crystal; system; functional; remark; integrated IR absorption intensity per cell, summed over both in-plane polarisations [km/mol]
hydroxylated α-Al2O3(0001) surface with 15.3 bridging OH groups per nm²; "band of the bend of OH bonded to two Al and Hf (mixed with the bend of OH bonded to two Al; the 2nd highest in wavenumber of 3 such; 2 modes per cell) at the reacting site after the step O-H* + Hf(OMe)4 → O-Hf(OMe)3* + MeOH, cell area 1.4 nm²"; GGA-PBEsol; "not checked against measurements; the product may have lower forms; rough, from few k-points"; 550